First-principles data

pristine Si-terminated (100) surface of MnP-type IrSi, as-cut d12 = 0.76 Å, second layer (Si), 1x1 surface unit cell by r²SCAN + Boltzmann transport (remark: this method missed its lab check on pure metals) -> diffuseness 1 - p of electron scattering (share of drift momentum lost, 0 if specular) 0.653, added resistivity times thickness per surface of a thick film (averaged over current directions) 14.06 μΩ cm nm, added resistivity times thickness per surface of a thick film (current along [010]) 1.49 μΩ cm nm, added resistivity times thickness per surface of a thick film (current along [001]) 26.68 μΩ cm nm, diffuseness 1 - p of electron scattering (share of drift momentum lost, 0 if specular) (before relaxation) 0.755, added resistivity times thickness per surface of a thick film (if it were fully diffuse) 21.54 μΩ cm nm
SiOCH, modeled as methylated amorphous SiO2 with 2.8 Si-CH3 and 1.4 OH per nm², reaction O-H* + AlH3(NMe3) → O-AlH2(NMe3)* + H2 (AlH3(NMe3) = trihydrido(trimethylamine)aluminium), supercell area 1.45 nm², p_gas = 10 Pa by transition-state theory on rev-vdW-DF2//r²SCAN+rVV10 (remark: this method missed its lab check on sticking probabilities; one patch of a glass that a learned potential made; the slab may have a lower form) -> Arrhenius activation energy of the reaction from the adsorbed state (250 °C) 0.43 eV, log10 of the rate constant of the reaction from the adsorbed state in s⁻¹ (250 °C) 7.6, log10 of the reverse rate constant in s⁻¹ (250 °C) -6.2, log10 of the reaction probability per collision (250 °C) -2.8
O vacancy in amorphous In–Ga–O with a cation ratio In:Ga of 1:2, 180-atom model no. 7 by r2SCAN meta-GGA (remark: a learned potential made the glass; not checked against measurements) -> long-range migration barrier from the deepest site (charge +2) 1.87 eV
Ru(0001), with a quarter layer of O in hcp hollows (2×2), C atom (bonded to 3 H and Si; C-Si 1.86 Å; one of 2 alike) of intact adsorbed SiMe3(NMe2), coverage 0.99 per nm² by r²SCAN on r²SCAN+rVV10 geometries (remark: the hole is probably overscreened in this small cell) -> Bader charge of C (with the core hole, counting its charge) -1.39 e, adsorbate's gain of Bader electrons with the core hole (which overstates the charge transfer) 0.32
bare (100) face of TiN, reaction [C8H10N]* + Ru(EtCp)2 → EtCp* + [C8H10N]Ru(EtCp)* (Ru(EtCp)2 = bis(ethylcyclopentadienyl)ruthenium) at a full inhibitor layer of N,N-dimethylaniline (bound by PhNMe2 → C8H10N* + ½ H2; 2.2 per nm²), supercell area 1.78 nm², p_gas = 10 Pa by transition-state theory on r²SCAN+rVV10 (remark: not checked against measurements; from a constrained structure, not a true saddle; its electronic state is in doubt; with estimated vibrations) -> log10 of the prefactor of the reaction from the adsorbed state in s⁻¹ (250 °C) 13.5, log10 of the rate constant of the reaction from the adsorbed state in s⁻¹ (250 °C) -53.6
the reaction NiI2* → NiI* + I* on Ni(111) by RPBE//rev-vdW-DF2 (remark: the saddle has no imaginary mode on a rigid slab) -> activation barrier from the adsorbed reactant 0.31 eV
bare Mo(110) versus amorphous Si3N4 with 4.3 NH2 and 4.3 NH per nm², initial uptake of MoOF4 with no inhibitor, precursor at 10 Pa by transition-state theory on rev-vdW-DF2//r²SCAN+rVV10 (no better than guessing on published processes) (remark: this method missed its lab check on sticking probabilities; first steps on ideal surfaces, not a film's selectivity; one patch of a glass that a learned potential made; the slab has a lower form; this approach missed its lab check on selectivity; uptake on Mo(110) may be too high) -> log10 of the uptake rate on Mo(110) over that on Si3N4 (250 °C) 0.0, log10 of the uptake rate on Mo(110) over that on Si3N4 (400 °C) 0.1, log10 of the uptake rate on Mo(110) over that on Si3N4 (550 °C) 0.2
TiCl4/AlH3(N(CH3)3) thermal ALD process for Al3Ti on Al-terminated Al3Ti(110), doses: 10 Pa for 2 s then 100 Pa for 10 s, with 5 s purges by a mean-field microkinetic model on r²SCAN+rVV10//rev-vdW-DF2 (worse than guessing on published processes) (remark: this model missed its lab check; some by-products' volatility is assumed; saturation is unsure, as dense layers rebuild the surface; the cycles deposit an excess of the co-reactant's metal, off the film's composition, with solid TiN favoured; the amount may depend on the film's assumed reach; the co-reactant alone keeps depositing its own metal) -> net Al growth per cycle (300 °C) 1.2e+07 atoms/nm², net Ti growth per cycle (300 °C) 1.3 atoms/nm²
F⁻-induced scission of the Y–O bond of Y(OH)2(H2O)-OSi(OH)3 (a model cluster for Y silicate) in water, pathway with the entering group first bound to the metal, at 1 M etchant with 3 more explicit waters by PBE0-D3(BJ)/SMD//B3LYP-D4 (remark: this method missed its lab check; includes the metal's uptake of water; the metal may hold too few waters; forms with a further bridge, which can be much lower, were left out) -> Gibbs energy of the reactant complex relative to the separated reactants (25 °C) -29.9 kJ/mol, Gibbs energy of the first transition state relative to the separated reactants (Y-F forms, 25 °C) -6.6 kJ/mol, Gibbs energy of the first intermediate relative to the separated reactants (with the bond whole and a new group other than water on the metal, 25 °C) -45.9 kJ/mol, Gibbs energy of the second transition state relative to the separated reactants (2 H transfers, 25 °C) -29.8 kJ/mol, Gibbs energy of the second intermediate relative to the separated reactants (with the bond whole and a new group other than water on the metal, 25 °C) -25.9 kJ/mol, Gibbs energy of the product complex relative to the separated reactants (25 °C) -19.5 kJ/mol
NO_ads on cobalt (0001) by rev-vdW-DF2 -> zero-point energy change on adsorption 0.06 eV, net Bader charge on the adsorbate -0.64 e, work function change on adsorption (one adsorbate per 0.85 nm²) 0.28 eV, highest harmonic wavenumber of the adsorbate 1446 cm-1
amorphous In-Ga-O with In:Ga = 2:1, O atom (bonded to 2 In and 1 Ga at 1.88 to 2.16 Å), undefected host, quenched structure no. 1 by r2SCAN meta-GGA (remark: such values missed their lab check; a learned potential made the glass) -> quadrupole coupling C_Q of ¹⁷O 5.29 MHz, field-gradient asymmetry η 0.73
gaseous C4H3O (SMILES [c]1ccoc1) by ωB97M-V//ωB97X-D3(BJ) (remark: not checked against measurements) -> adiabatic ionization energy 8.87 eV
gaseous BO(OH)⁺, doublet, cation of: hydroxooxoboron by ωB97X-D3(BJ) -> shortest B-O distance (center to ligand) 1.250 Å, longest B-O distance (center to ligand) 1.314 Å, O-B-O angle 175 degrees
monoclinic Ga2O3, Co-on-Ga substitution (CoGa), charge -1, spin 3/2, on the Ga site with 6 O at a mean 2.00 Å, about Cs symmetry, nucleus: Ga with 6 O at 1.89 to 2.12 Å, 3.02 Å from the atom with the most spin, mean of 2 alike by DD-PBE0 on HSE06 geometries -> quadrupole coupling eQVzz/h of ⁶⁹Ga -7.77 MHz, net spin on the atom (in its Voronoi cell) 0.000 electrons
gaseous OsCp2, name: bis(cyclopentadienyl)osmium by B2GP-PLYP-D3(BJ)//ωB97X-D3(BJ) -> vertical ionization energy 7.13 eV
low-density amorphous structure of InGaZnO4 at 4.75 grams per cubic centimetre, Zn atom (bonded to 4 O at 1.85 to 2.05 Å), undefected host, quenched structure no. 8 by LAK on r²SCAN geometries (remark: such values missed their lab check; a learned potential made the glass) -> quadrupole coupling C_Q of ⁶⁷Zn 31.7 MHz
amorphous indium gallium zinc oxide with an atomic ratio of In:Ga:Zn = 2:1:1, O atom (neighbours In at 2.05 Å (which has 5 O), In at 2.14 Å (6 O), In at 2.20 Å (6 O)), undefected host, quenched structure no. 1, broadening width 1 eV, energies corrected to reproduce the experimental peak in ZnO by LAK with a full core hole on r²SCAN geometries (remark: not checked against measurements; a learned potential made the glass) -> peak cross-section of the O K-edge absorption (1st of 3 peaks) 1.16 Mb, peak cross-section of the O K-edge absorption (2nd of 3 peaks) 0.64 Mb, peak cross-section of the O K-edge absorption (3rd of 3 peaks) 0.39 Mb
4H-SiC (P63mc), vacancy-P pair (VC–PC), 4H polytype, charge 0, spin 1/2, on the hexagonal site of C and the quasi-cubic site of C, about Cs symmetry, nucleus: C with 4 Si at 1.87 to 1.95 Å, 3.58 Å from the atom with the most spin, mean of 2 alike by DD-PBE0 on HSE06 geometries (remark: this charge is never the stable one) -> isotropic ¹³C hyperfine coupling a 21.9 MHz, axial ¹³C hyperfine coupling b (A∥ = a + 2b) 3.20 MHz, net spin on the atom (in its Voronoi cell) 0.032 electrons
non-crystalline Si3N4 with 4.3 surface NH2 and 4.3 surface NH per square nanometer, reaction [C4H7O2]* + HfCl4 → Cl* + [C4H7O2]HfCl3 at a full inhibitor layer of butanoic acid (bound by nPrCOOH + NH2* → C4H7O2* + NH3; 4.3 per nm²), simulation cell cross-section 1.16 nm² by r²SCAN+rVV10 (remark: an unconfirmed saddle; one patch of a glass that a learned potential made; the slab has a lower form) -> Bader charge of the reacting Si atom at the transition state 3.11 e, Bader charge of the reacting O atom at the transition state -1.42 e, Bader charge of the reacting Hf atom at the transition state 2.56 e, Bader charge of the reacting Cl atom at the transition state -0.68 e
reaction Rh(acac)(CO)2* + O* → Rh(CO)2* + CH3C(O)2CHC(CH3)O* on Rh(111), acac: acetylacetonate by optB88-vdW//rev-vdW-DF2 (remark: this method puts whole depositions too far uphill) -> reaction energy (each species adsorbed separately) 1.21 eV
the gas-phase dissociative ionization e⁻ + MoO2(Me-amd) → MoO(Me-amd) + O⁺ + 2 e⁻, Me-amd: N,N'-dimethylacetamidinato by ωB97M-V//ωB97X-D3(BJ) (remark: not checked against measurements) -> thermochemical threshold energy at 0 K 20.52 eV
gaseous AlEt2Cl, name: chlorodiethylaluminium by ωB97M-V//ωB97X-D3(BJ) -> C 2p share of the orbital emptied by vertical ionization 70 %, H 1s share of the orbital emptied by vertical ionization 12 %, Al 3p share of the orbital emptied by vertical ionization 7 %, Cl 3p share of the orbital emptied by vertical ionization 5 %, root-mean-square radius of the orbital emptied by vertical ionization 2.3 Å
W(001)/orthorhombic Hf0.5Zr0.5O2/W(001) stack, Zr atom (bonded to 5 O at 2.11 to 2.31 Å and 1 W at 3.58 Å; 2.1 Å into the orthorhombic Hf0.5Zr0.5O2 from the electrode's outer plane that the polarization points away from) in a stack by PBEsol ΔSCF on r²SCAN geometries (remark: atoms' shifts narrowly missed their lab check; one small model of the interface; a final state screened by an electron from the metal, up to 1 eV under the poorly screened one; the oxide's binding energies are probably too high) -> difference of the Zr 3d binding energy from that of gaseous ZrF4 (the solid's counted from the Fermi level, and the gas's from the vacuum level) -10.05 eV
strained Si0.75Ge0.25(001)-(2×1):Cl, lattice-matched in plane to Si (strain −1.0%), reaction H2(g) + Cl* → H* + HCl(g) (exchange with a surface group; the two bonds swap partners) at a surface Si atom, periodic surface cell, 2.36 nm² by transition-state theory on rev-vdW-DF2//r²SCAN+rVV10 (remark: not checked against measurements; one random arrangement of the alloy) -> log10 of the rate of crossing the barrier in s⁻¹ (from the gas at 1 Torr, per free site, 400 °C) -10.2, log10 of the rate of crossing the barrier in s⁻¹ (from the gas at 1 Torr, per free site, 600 °C) -6.9, log10 of the rate of crossing the barrier in s⁻¹ (from the gas at 1 Torr, per free site, 800 °C) -4.8, log10 of the rate of crossing the barrier in s⁻¹ (from the gas at 1 Torr, per free site, 1000 °C) -3.3
the gas-phase dissociative electron attachment e⁻ + SnCl2(C2H4) → SnCl2⁻ + C2H4 by B2GP-PLYP-D3(BJ)//ωB97X-D3(BJ) (remark: not checked against measurements) -> thermochemical threshold energy at 0 K -1.19 eV
gas-phase reaction Y(iPr)3 → YH(iPr)2 + propene by PBE0-D3(BJ) -> magnitude of the transition state's imaginary frequency 381 cm-1, C-H distance in the transition state (breaking bond) 1.914 Å, Y-C distance in the transition state (breaking bond) 2.522 Å, Y-H distance in the transition state (forming bond) 2.031 Å
W (Im-3m), Pt on W's site at the top of the slip by 1/2[1-11] on (110) by RPBE on r²SCAN geometries (remark: not checked against measurements; the reference site may not be converged) -> segregation energy (on the site nearest the fault plane, negative if bound) -1.192 eV
Ag (Fm-3m), Ni on Ag's site at the coherent twin boundary on (111) by RPBE on r²SCAN geometries (remark: not checked against measurements) -> segregation energy (on the site nearest the fault plane, negative if bound) 0.015 eV, segregation energy (on the lowest site near the fault, negative if bound) 0.008 eV
H-terminated Si(111) with one H per top-layer Si atom, etch step (*Si)SiH(OH)2 → *SiH + Si(OH)2(g) (Si(OH)2 leaving), 1.15 nm^2 surface supercell by transition-state theory on rev-vdW-DF2//r²SCAN+rVV10 (remark: r2SCAN+rVV10 missed its lab check on barriers) -> log10 of the rate constant of crossing the barrier in s⁻¹ (25 °C) -20.2, log10 of the rate constant of crossing the barrier in s⁻¹ (250 °C) -6.0, log10 of the rate constant of crossing the barrier in s⁻¹ (600 °C) 1.6
bare Mo(110), reaction CF3C2H4SH → C3H4F3S* + H* (by S-H scission), 1.12 nm² cell by r²SCAN+rVV10 (remark: not checked against measurements) -> reaction energy (from the separated reactants to the adsorbed products) -3.59 eV
gaseous AlCl(NiPr2)⁻, anion of: chloro(diisopropylamido)aluminium by ωB97M-V//ωB97X-D3(BJ) -> ground-state spin multiplicity 1
1.3×10²¹ cm⁻³ P-doped SiC (polytype 4H, P63mc, Si-site dopant fraction 2.78%), neutral impurity under periodic boundary conditions, cubic-like (k) site surrounded by 4 C, site-symmetry group 3m, cell held at the undoped r2SCAN lattice, without spin-orbit coupling by LAK on r²SCAN geometries (remark: not checked against measurements; another form is close in energy, and other methods may prefer it) -> Fermi level above the conduction band edge (undoped host with as many electrons in jellium) 0.372 eV